We ran r2SCAN+rVV10 on a freestanding Hf₀.₅Zr₀.₅O₂ membrane with (011) faces and 8 cation layers, derived from the antipolar orthorhombic Pbca polymorph (indexed on a 10.0 × 5.2 × 5.1 Å cell, Hf and Zr in alternate planes, bare) (remark: not checked against measurements) and found that its effective CN in cation plane 7, counted from the surface of higher vacuum energy is 6.3 and its effective CN in cation plane 8, counted from the surface of higher vacuum energy is 4.7.

When a polar o-phase (Pca21) HfO₂ (001) film with 12 layers of metal ions and vacuum on both sides (polar axis c, with 2 H2O taken up on each face and 1 × (H⁺ taken off on the positive face and H⁺ added on the negative face) per 26 Å² cell) is calculated with r2SCAN+rVV10 (remark: not checked against measurements), the ECoN in cation layer 7 (numbered from the positive face of the polarization) is 6.8, the ECoN in cation layer 8 (numbered from the positive face of the polarization) is 6.8, the ECoN in cation layer 9 (numbered from the positive face of the polarization) is 6.8, the ECoN in cation layer 10 (numbered from the positive face of the polarization) is 6.8, the ECoN in cation layer 11 (numbered from the positive face of the polarization) is 6.7 and the ECoN in cation layer 12 (numbered from the positive face of the polarization) is 6.8.

When a freestanding (100)-oriented tetragonal ZrO₂ (P42/nmc) thin film with a thickness of 16 cation layers (indexed on a 3.6 × 3.6 × 5.2 Å cell, bare) is calculated with r2SCAN+rVV10 (remark: not checked against measurements), the cation layer 7 effective coordination number (layers numbered from the surface, mean of top and bottom) is 6.6 and the cation layer 8 effective coordination number (layers numbered from the surface, mean of top and bottom) is 6.7.